Computed values

| Crystal | Case | Theory | Remark | (+1/0) charge transition level above the VBM at -1.5% hydrostatic volume change [eV] | (+1/0) charge transition level above the VBM at +1.5% hydrostatic volume change [eV] | Thermodynamic transition level ε(+1/0) relative to the valence band maximum under -2% biaxial strain in the (001) plane [eV] | Thermodynamic transition level ε(+1/0) relative to the valence band maximum under +2% biaxial strain in the (001) plane [eV] | Defect level E(+1/0) − E_v in the most stable orientation, uniaxially stressed along [100] to -1% strain [eV] | Defect level E(+1/0) − E_v in the most stable orientation, uniaxially stressed along [100] to +1% strain [eV] |
|---|---|---|---|---|---|---|---|---|---|
| low quartz (silica) | S substitutional on O paired with a C substitutional on O (SO–CO), lowest formation energy configuration for each q | HSE06 | the supercell may bias an open shell's anisotropy; not checked against measurements | 3.552 | 3.497 | 3.613 | 3.426 | 3.546 | 3.486 |